{"compound": "Sc4PdTe", "space_group": "#62", "method": "r2SCAN", "EFG tensor eigenvalue Vzz for Pd [×10²¹ V/m²]": -10.2, "EFG asymmetry (Pd)": 0.88, "size of the Pd NMR quadrupolar coupling CQ [MHz]": 163, "highest zero-field quadrupole resonance frequency of the Pd nuclei [MHz]": 44.0, "EFG tensor eigenvalue Vzz for Te [×10²¹ V/m²]": -8.46, "EFG asymmetry (Te)": 0.46}
{"compound": "Cs2CdMnBr6", "space_group": "#166", "method": "r2SCAN+U+rVV10", "EFG tensor eigenvalue Vzz for Cd [×10²¹ V/m²]": -0.49, "EFG asymmetry (Cd)": 0.07}
{"compound": "Mg3Rh3Sn", "space_group": "#166", "method": "r2SCAN", "EFG tensor eigenvalue Vzz for Sn [×10²¹ V/m²]": 14.7, "EFG asymmetry (Sn)": 0.00}
{"compound": "Y4CuZn2Ga", "space_group": "R-3m", "method": "r2SCAN", "EFG tensor eigenvalue Vzz for Cu [×10²¹ V/m²]": 0.63, "EFG asymmetry (Cu)": 0.00, "size of the Cu NMR quadrupolar coupling CQ [MHz]": 3.36, "highest zero-field quadrupole resonance frequency of the Cu nuclei [MHz]": 1.68, "EFG tensor eigenvalue Vzz for Zn [×10²¹ V/m²]": 0.28, "EFG asymmetry (Zn)": 0.00}
{"compound": "SrCuMg(PO4)2", "space_group": "#2", "method": "r2SCAN+U", "EFG tensor eigenvalue Vzz for Sr [×10²¹ V/m²]": 6.25, "EFG asymmetry (Sr)": 1, "size of the Sr NMR quadrupolar coupling CQ [MHz]": 46.1, "highest zero-field quadrupole resonance frequency of the Sr nuclei [MHz]": 7.02, "EFG tensor eigenvalue Vzz for Cu [×10²¹ V/m²]": -17.5, "EFG asymmetry (Cu)": 0.10}
{"compound": "LaSbO", "space_group": "#139", "method": "r2SCAN", "EFG tensor eigenvalue Vzz for La [×10²¹ V/m²]": 7.66, "EFG asymmetry (La)": 0.00, "size of the La NMR quadrupolar coupling CQ [MHz]": 38.2, "highest zero-field quadrupole resonance frequency of the La nuclei [MHz]": 8.18, "EFG tensor eigenvalue Vzz for Sb [×10²¹ V/m²]": -42.0, "EFG asymmetry (Sb)": 0.17}
{"compound": "K3HoBi2Se6", "space_group": "#12", "method": "r2SCAN+rVV10", "EFG tensor eigenvalue Vzz for Bi [×10²¹ V/m²]": -2.28, "EFG asymmetry (Bi)": 0.01, "size of the Bi NMR quadrupolar coupling CQ [MHz]": 23.3, "highest zero-field quadrupole resonance frequency of the Bi nuclei [MHz]": 3.88}
{"compound": "AcBeGeH", "space_group": "#156", "method": "r2SCAN", "EFG tensor eigenvalue Vzz for Ac [×10²¹ V/m²]": 5.81, "EFG asymmetry (Ac)": 0.00, "EFG tensor eigenvalue Vzz for Be [×10²¹ V/m²]": 0.025, "EFG asymmetry (Be)": 0.00, "size of the Be NMR quadrupolar coupling CQ [MHz]": 0.033, "highest zero-field quadrupole resonance frequency of the Be nuclei [MHz]": 0.016}
{"compound": "Cs2NaCmAt6", "space_group": "Fm-3m", "method": "r2SCAN+rVV10", "EFG tensor eigenvalue Vzz for Cs [×10²¹ V/m²]": 0.00, "EFG tensor eigenvalue Vzz for Na [×10²¹ V/m²]": 0.00, "EFG tensor eigenvalue Vzz for At [×10²¹ V/m²]": 25.7, "EFG asymmetry (At)": 0.00}
{"compound": "Sr3Rh4Bi4", "space_group": "#217", "method": "r2SCAN+rVV10", "EFG tensor eigenvalue Vzz for Sr [×10²¹ V/m²]": -11.2, "EFG asymmetry (Sr)": 0.00, "size of the Sr NMR quadrupolar coupling CQ [MHz]": 82.5, "highest zero-field quadrupole resonance frequency of the Sr nuclei [MHz]": 13.8, "EFG tensor eigenvalue Vzz for Rh [×10²¹ V/m²]": -0.84, "EFG asymmetry (Rh)": 0.00}
{"compound": "Mg4AgGa", "space_group": "#12", "method": "r2SCAN", "EFG tensor eigenvalue Vzz for Ag [×10²¹ V/m²]": -2.76, "EFG asymmetry (Ag)": 0.51, "EFG tensor eigenvalue Vzz for Ga [×10²¹ V/m²]": 0.88, "EFG asymmetry (Ga)": 0.50, "size of the Ga NMR quadrupolar coupling CQ [MHz]": 3.63, "highest zero-field quadrupole resonance frequency of the Ga nuclei [MHz]": 1.89}
{"compound": "Ca3Pd9GeB2", "space_group": "#164", "method": "r2SCAN", "EFG tensor eigenvalue Vzz for Ge [×10²¹ V/m²]": -12.8, "EFG asymmetry (Ge)": 0.00, "size of the Ge NMR quadrupolar coupling CQ [MHz]": 60.7, "highest zero-field quadrupole resonance frequency of the Ge nuclei [MHz]": 10.1, "EFG tensor eigenvalue Vzz for B [×10²¹ V/m²]": -0.17, "EFG asymmetry (B)": 0.00}